Compound & Case & Method & Remark & Result \\
\hline
reaction Nb(CH3NCH2)(N(CH3)2)4* → Nb(N(CH3)2)4* + CH3NCH2* on Si-terminated NbSi2(10-12) & - & r2SCAN+rVV10//rev-vdW-DF2 & the same calculation in rev-vdW-DF2 missed its lab check; the barrier may be far too high, as the path may not begin at the reactant's lowest pose & activation barrier relative to the adsorbed reactant 0.64 eV \\
Si(CH$_{3}$)$_{2}$(CHCH$_{2}$)(ads) → Si(CH$_{3}$)(CHCH$_{2}$)(ads) + CH$_{3}$(ads) on Cu(111) & - & rev-vdW-DF2 & this method missed its lab check & activation barrier relative to the adsorbed reactant 1.40 eV \\
Co(CH$_{3}$)Cl(ads) → CoCl(ads) + CH$_{3}$(ads) on Co(0001) & - & r2SCAN+rVV10//rev-vdW-DF2 & the same calculation in rev-vdW-DF2 missed its lab check & activation barrier relative to the adsorbed reactant 0.35 eV \\
CH$_{3}$NH(ads) → CH$_{3}$(ads) + NH(ads) on Ni(111) & - & optB88-vdW//rev-vdW-DF2 & the same calculation in rev-vdW-DF2 missed its lab check & activation barrier relative to the adsorbed reactant 1.19 eV \\
surface reaction Al(C$_{2}$H$_{5}$)$_{3}$(a) → Al(C$_{2}$H$_{5}$)$_{2}$(a) + C$_{2}$H$_{5}$(a) on Al-terminated θ-CuAl$_{2}$(001) with a pre-existing C$_{2}$H$_{5}$ adlayer of density 4.1 nm⁻² & slab area 1.46 × 10⁻¹⁴ cm² per cell & optB88-vdW//rev-vdW-DF2 & the same calculation in rev-vdW-DF2 missed its lab check on clean surfaces' barriers; the surface itself rearranges; the layer rearranges into a higher form than its reference, and a lower one may exist; getting through the layer probably has a higher barrier & activation barrier relative to the adsorbed reactant 0.31 eV \\
ligand-loss step Al(N(CH$_{3}$)$_{2}$)3F(ad) → Al(N(CH$_{3}$)$_{2}$)2F(ad) + N(CH$_{3}$)$_{2}$(ad) on the Al-terminated RuAl(100) slab & - & rev-vdW-DF2 & this method missed its lab check & activation barrier relative to the adsorbed reactant 0.55 eV \\
loss of one H atom from adsorbed MoHCl$_{3}$ to the Mo(110) surface, leaving MoCl$_{3}$* and H* & - & RPBE//rev-vdW-DF2 & further bonds break past the saddle & activation barrier relative to the adsorbed reactant 0.75 eV \\
Al(CH$_{2}$CHCH$_{2}$)(N(CH$_{3}$)$_{2}$)(ads) → Al(CH$_{2}$CHCH$_{2}$)(ads) + N(CH$_{3}$)$_{2}$(ads) on CoAl(110) (Al/Co-terminated) & - & rev-vdW-DF2 & this method missed its lab check & activation barrier relative to the adsorbed reactant 0.91 eV \\
reaction Ni(Me-amd)* → Ni* + Me-amd* on Ni/Si-terminated NiSi(111) & Me-amd: N,N'-dimethylacetamidinate & r2SCAN+rVV10//rev-vdW-DF2 & the same calculation in rev-vdW-DF2 missed its lab check & activation barrier relative to the adsorbed reactant 0.65 eV \\
CH$_{3}$CH$_{2}$CH$_{3}$(ads) → CH$_{3}$CHCH$_{3}$(ads) + H(ads) on Al-terminated Al$_{3}$Ti(110) & - & RPBE//rev-vdW-DF2 & the reactant is unbound in this method, so this means little & activation barrier relative to the adsorbed reactant 1.84 eV \\
the reaction H2O* → OH* + H* on Si-terminated NiSi2(111) & - & optB88-vdW//rev-vdW-DF2 & the same calculation in rev-vdW-DF2 missed its lab check & activation barrier relative to the adsorbed reactant 0.52 eV; transition-state energy referenced to the vapor-phase reactant 0.27 eV \\
surface reaction PH$_{3}$* → PH$_{2}$* + H* on the Si-terminated MnP-type RhSi(011) surface (axes b < a < c) & - & RPBE//rev-vdW-DF2 & the barrier may be too low, as DFT didn't follow the whole path & activation barrier relative to the adsorbed reactant 0.48 eV; transition-state energy referenced to the vapor-phase reactant -0.07 eV \\
SiClCH₂CHCH₂* → SiCH₂CHCH₂* + Cl* on Co/Si-terminated CoSi(100) & - & r2SCAN+rVV10//rev-vdW-DF2 & the same calculation in rev-vdW-DF2 missed its lab check; close to its periodic image, so may depend on the cell's size; the slab's lower magnetic state isn't used & activation barrier relative to the adsorbed reactant 0.42 eV \\
the reaction MoH(Cp)* → MoH* + (Cp)* on Si-terminated Mo3Si(110) & - & RPBE//rev-vdW-DF2 & - & activation barrier relative to the adsorbed reactant 2.57 eV \\
F loss from SiH$_{2}$F$_{2}$* to give SiH$_{2}$F* and F* on Si-terminated C49-TiSi$_{2}$(021) (a axis shortest, b axis longest) & - & optB88-vdW//rev-vdW-DF2 & the same calculation in rev-vdW-DF2 missed its lab check & activation barrier relative to the adsorbed reactant 0.68 eV; transition-state energy referenced to the vapor-phase reactant 0.46 eV \\
elementary step (CH₃)₂NNH₂* → N(CH₃)₂* + NH₂* on Ir(111) at an F precoverage of 11.6 nm⁻² & surface cell area 1.03 nm² & r2SCAN+rVV10//rev-vdW-DF2 & the same calculation in rev-vdW-DF2 missed its lab check on clean surfaces' barriers & activation barrier relative to the adsorbed reactant 0.95 eV; change in transition-state energy from the clean surface, with both energies relative to the gas -1.62 eV \\
the reaction CHC* → CH* + C* on Ru(0001) precovered with 3.9 N per nm² & 1.02 nm² cell & RPBE//rev-vdW-DF2 & the layer rearranges into a higher form than its reference, and a lower one may exist; the search may have missed a lower arrangement of the layer & activation barrier relative to the adsorbed reactant 1.22 eV; reverse reaction barrier with respect to separately adsorbed products 0.90 eV; change in transition-state energy from the clean surface, with both energies relative to the gas 0.97 eV \\
TiF$_{3}$* -> TiF$_{2}$* + F* on γ-TiAl(110) with Al termination & - & RPBE//rev-vdW-DF2 & may include the slab's own magnetism & activation barrier relative to the adsorbed reactant 0.64 eV \\
CH$_{2}$CHCC* → CHCHCC* + H* on Al/Rh-terminated RhAl(110) & - & rev-vdW-DF2 & this method missed its lab check & activation barrier relative to the adsorbed reactant 0.54 eV \\
the reaction Mo(NH2)(CO)5* → Mo(CO)5* + NH2* on Mo/N-terminated β-Mo2N(001) & - & RPBE//rev-vdW-DF2 & - & activation barrier relative to the adsorbed reactant 0.63 eV \\
the reaction C2H2* → CHC* + H* on Si-terminated tetragonal MoSi2(112) & - & rev-vdW-DF2 & this method missed its lab check & activation barrier relative to the adsorbed reactant 0.97 eV; transition-state energy referenced to the vapor-phase reactant -1.35 eV \\
the reaction Al(N(CH3)2)Cl* → AlCl* + N(CH3)2* on Al/Ni-terminated NiAl(110) & - & r2SCAN+rVV10//rev-vdW-DF2 & the same calculation in rev-vdW-DF2 missed its lab check & activation barrier relative to the adsorbed reactant 1.13 eV \\
CH$_{3}$CO(ads) → CH$_{3}$(ads) + CO(ads) on Rh(211) & - & rev-vdW-DF2 & this method missed its lab check & activation barrier relative to the adsorbed reactant 0.79 eV \\
the reaction Sc(N(CH3)2)* → Sc(CH3NCH2)* + H* on Al/Sc-terminated Al3Sc(111) & - & optB88-vdW//rev-vdW-DF2 & the same calculation in rev-vdW-DF2 missed its lab check & activation barrier relative to the adsorbed reactant 0.91 eV \\
reaction TaCp(NH)(CO)* → TaCpN(CO)* + H* on N-terminated ε-TaN(10-11) & - & RPBE//rev-vdW-DF2 & - & activation barrier relative to the adsorbed reactant 1.20 eV \\
loss of one Cl atom from adsorbed CH$_{3}$Cl to the W(110) surface, leaving CH$_{3}$* and Cl* & - & optB88-vdW//rev-vdW-DF2 & the same calculation in rev-vdW-DF2 missed its lab check; a structure isn't fully relaxed & activation barrier relative to the adsorbed reactant 0.34 eV; transition-state energy referenced to the vapor-phase reactant -0.33 eV \\
reaction CH2N* → CH2* + N* on Si-terminated ZrSi2(021) (axes c < a < b) & - & optB88-vdW//rev-vdW-DF2 & the same calculation in rev-vdW-DF2 missed its lab check & activation barrier relative to the adsorbed reactant 0.79 eV \\
scission of surface-bound CHNH$_{2}$ into surface-bound NH$_{2}$ and CH on the Al/Ir termination of IrAl(110) & - & RPBE//rev-vdW-DF2 & - & activation barrier relative to the adsorbed reactant 1.18 eV \\
NH$_{2}$* → NH* + H* on Hf/N-terminated HfN(100) & - & RPBE//rev-vdW-DF2 & the program warned about an electronic state & activation barrier relative to the adsorbed reactant 1.72 eV \\
the reaction SiI3CH3* → SiI2CH3* + I* on Si-terminated tetragonal WSi2(112) & - & r2SCAN+rVV10//rev-vdW-DF2 & the same calculation in rev-vdW-DF2 missed its lab check & activation barrier relative to the adsorbed reactant 0.43 eV; transition-state energy referenced to the vapor-phase reactant -0.37 eV \\
the reaction CH3* → CH2* + H* on Si-terminated HfSi(210) (axes b < c < a) & - & r2SCAN+rVV10//rev-vdW-DF2 & the same calculation in rev-vdW-DF2 missed its lab check & activation barrier relative to the adsorbed reactant 0.91 eV \\
the reaction NO* → N* + O* on N/Ti-terminated TiN(100) & - & optB88-vdW//rev-vdW-DF2 & the same calculation in rev-vdW-DF2 missed its lab check & activation barrier relative to the adsorbed reactant 0.92 eV \\